Calculated properties

According to rev-vdW-DF2//r2SCAN+rVV10, AlCl3 adsorbed on Si(111) with monolayer CH3 termination of the top Si atoms (molecularly adsorbed at 0.87 per nm²) (remark: not checked against measurements; counts from the monomer, though the vapour can be largely dimers) has a binding energy to the surface (negative if bound) of -0.49 eV.
According to HSE06-D3//r2SCAN+rVV10, the NF$_3$ adsorption complex on OH-covered amorphous HfO$_2$, with 6.7 OH groups/nm² (0.84 intact molecules per nm²) (remark: not checked against measurements; one small patch, and a learned potential made the glass) has a binding energy to the surface (negative if bound) of -0.35 eV.
At the r2SCAN+rVV10 level, CrCp2 adsorbed on bare Cu(111) (1.14 intact molecules per nm²) (remark: this method missed its lab check) shows a binding energy to the surface (negative if bound) of -0.96 eV.
According to RPA@PBEsol//r2SCAN+rVV10, HNMe2 adsorbed on α-cristobalite SiO2(101) with 2.4 OSiMe3 and 2.4 OH per nm² (0.61 intact molecules per nm²) (remark: not checked against measurements; distant slab atoms move, so it may depend on the cell's size; one of several forms of this termination) has a binding energy to the surface (negative if bound) of -0.47 eV.
According to RPBE-D3//r2SCAN+rVV10, atomic F adsorbed on bare α-Al2O3(1-102) (coverage 0.82 per nm²) (remark: not checked against measurements; the gap nearly closes, so it's sensitive to the cell and method) has a binding energy to the surface (negative if bound) of -2.99 eV and an adsorption energy referenced to half a gas-phase F$_2$ molecule of -2.01 eV.
At the vdW-DF2 level, acetone adsorbed on bare Ru(0001) (coverage 0.99 per nm², intact) (remark: the same calculation in r2SCAN+rVV10 missed its lab check) shows a binding energy to the surface (negative if bound) of -0.38 eV.
According to RPA@PBEsol//r2SCAN+rVV10, AlMe2Cl adsorbed on bare β-Si3N4(0001) (0.67 intact molecules per nm²) (remark: not checked against measurements; counts from the monomer, though the vapour can be largely dimers; the surface is metastable, as it has a lower form; at best metastable, as a reacted form is lower in r2SCAN+rVV10) has a binding energy to the surface (negative if bound) of -3.87 eV.
At the RPA@PBEsol//r2SCAN+rVV10 level, MoO$_2$Cl$_2$ adsorbed on the hydroxylated anatase TiO$_2$ (001) surface (4.7 terminal OH nm⁻²) (0.78 intact molecules per nm²) (remark: not checked against measurements; distant slab atoms move, so it may depend on the cell's size; the real surface's reconstruction is left out) shows a binding energy to the surface (negative if bound) of -1.11 eV.